First-principles data

Au₂RbCs₃P₂ (#6) / OFR2 / average electron effective mass: 0.39 m_e
BaCaPtO3 (C2/m) / DFT (PBEsol) (remark: doubtful) / average electron effective mass: 0.40 m_e
Ga₂Li₂Se₃S (#5) / r2SCAN meta-GGA / average electron effective mass: 0.30 m_e
CuAgSi2N2O2 (Pm) / r2SCAN meta-GGA / average electron effective mass: 0.39 m_e
Al₄Te₂SeS (#160) / r2SCAN+D3(BJ) / average electron effective mass: 0.46 m_e
CaMgSe2 (R-3m) / MGGAC / average electron effective mass: 0.44 m_e
BSi₂P (#122) / TASK / average electron effective mass: 0.28 m_e
Hg₂ZnMgO₄ (#2) / HLE17 / average electron effective mass: 0.44 m_e
Ba3SrTe2Br4 (Pm) / rVV10 (remark: doubtful) / average electron effective mass: 0.57 m_e
GaAlBeTe₃Se (#1) / DFT (PBEsol) / average electron effective mass: 0.35 m_e
Bi₄SeS₃Te₂ (#6) / rVV10 / average electron effective mass: 0.14 m_e
AlInCu₂Te₄ (#82) / DFT (PBEsol) / average electron effective mass: 0.06 m_e
HgZn₄SeTe₄ (#82) / PBEsol+D3(BJ) / average electron effective mass: 0.05 m_e
AgMgKTe₂ (#119) / HSE06 hybrid DFT / average electron effective mass: 0.19 m_e
Y₂SH₄ (#166) / DFT-LDA / average electron effective mass: 0.46 m_e
PtAgKF₆ (#149) / rev-vdW-DF2 (remark: doubtful) / average electron effective mass: 4.42 m_e